Computed values

SiH2Br(ads) → SiH2(ads) + Br(ads) on Si-terminated Mo3Si(110)
functional: harmonic transition-state theory on r2SCAN+rVV10//rev-vdW-DF2
remark: the same calculation in rev-vdW-DF2 missed its lab check on barriers
log10 of the forward rate constant in s⁻¹ (200 °C): 12.1
log10 of the forward rate constant in s⁻¹ (300 °C): 12.2
log10 of the forward rate constant in s⁻¹ (400 °C): 12.2
log10 of the backward rate constant in s⁻¹ (300 °C, per site at unit coverages): 10.1

reaction Al(CH3)2(Cp)* → Al(CH3)(Cp)* + CH3* on Al-terminated θ-CuAl2(001)
functional: harmonic transition-state theory on RPBE//rev-vdW-DF2
remark: the reactant is unbound in this method, so this means little
log10 of the forward rate constant in s⁻¹ (200 °C): 13.0
log10 of the forward rate constant in s⁻¹ (300 °C): 13.1
log10 of the forward rate constant in s⁻¹ (400 °C): 13.1

reaction Al(hfac)(CH3)* → Al(CH3)* + hfac* on Ru(0001), hfac: hexafluoroacetylacetonate
functional: harmonic transition-state theory on rev-vdW-DF2
remark: this method missed its lab check on barriers
log10 of the forward rate constant in s⁻¹ (200 °C): 1.2
log10 of the forward rate constant in s⁻¹ (300 °C): 3.4
log10 of the forward rate constant in s⁻¹ (400 °C): 4.9
log10 of the backward rate constant in s⁻¹ (300 °C, per site at unit coverages): 11.0

step AlCl(ad) + H(ad) → HCl(ad) + Al(ad) on the Rh (111) facet
functional: harmonic transition-state theory on rev-vdW-DF2
remark: this method missed its lab check on barriers
log10 of the forward rate constant in s⁻¹ (200 °C, per site at unit coverages): -7.7
log10 of the forward rate constant in s⁻¹ (300 °C, per site at unit coverages): -3.8
log10 of the forward rate constant in s⁻¹ (400 °C, per site at unit coverages): -1.1
log10 of the backward rate constant in s⁻¹ (300 °C, per site at unit coverages): 12.9

F atom transfer from adsorbed SiF3N(CH3)2 to the Si-terminated (112) surface of tetragonal MoSi2, leaving SiF2N(CH3)2*
functional: harmonic transition-state theory on optB88-vdW//rev-vdW-DF2
remark: the same calculation in rev-vdW-DF2 missed its lab check on barriers
log10 of the forward rate constant in s⁻¹ (200 °C): 6.3
log10 of the forward rate constant in s⁻¹ (300 °C): 7.2
log10 of the forward rate constant in s⁻¹ (400 °C): 7.8
log10 of the backward rate constant in s⁻¹ (300 °C, per site at unit coverages): -1.1
log10 of the reaction probability per collision from the gas (300 °C): -3.5

reaction Mo((CH3)3CN)2Cl2* + Al* → Mo((CH3)3CN)2Cl* + AlCl* on Mo(110)
functional: harmonic transition-state theory on optB88-vdW//rev-vdW-DF2
remark: the same calculation in rev-vdW-DF2 missed its lab check on barriers; the barrier may be far too high, as the path may not begin at the reactant's lowest pose; an earlier saddle may be higher
log10 of the forward rate constant in s⁻¹ (200 °C, per site at unit coverages): 6.0
log10 of the forward rate constant in s⁻¹ (300 °C, per site at unit coverages): 7.2
log10 of the forward rate constant in s⁻¹ (400 °C, per site at unit coverages): 8.0
log10 of the backward rate constant in s⁻¹ (300 °C, per site at unit coverages): 7.9

the reaction CH3CHCH* → CH3CCH* + H* on Si-terminated IrSi(011) (axes b < a < c)
functional: harmonic transition-state theory on optB88-vdW//rev-vdW-DF2
remark: the same calculation in rev-vdW-DF2 missed its lab check on barriers
log10 of the forward rate constant in s⁻¹ (200 °C): 3.2
log10 of the forward rate constant in s⁻¹ (300 °C): 4.9
log10 of the forward rate constant in s⁻¹ (400 °C): 6.2
log10 of the backward rate constant in s⁻¹ (300 °C, per site at unit coverages): 5.4

F atom transfer from adsorbed SiH2F to the Si-terminated (112) surface of tetragonal WSi2, leaving SiH2*
functional: harmonic transition-state theory on rev-vdW-DF2
remark: this method missed its lab check on barriers
log10 of the forward rate constant in s⁻¹ (200 °C): 4.8
log10 of the forward rate constant in s⁻¹ (300 °C): 6.0
log10 of the forward rate constant in s⁻¹ (400 °C): 6.9
log10 of the backward rate constant in s⁻¹ (300 °C, per site at unit coverages): 1.9